formula; system; functional; remark; free surface segregation energy E_seg (bulk Rh substitutional reference, as-cleaved solute site, exothermic negative) [eV]
Ag solute atom at the [1-10]-axis Σ11 symmetric tilt CSL boundary on the (113) plane of fcc Rh; solute coverage of one atom per 0.84 nm²; r²SCAN; not checked against measurements; -1.38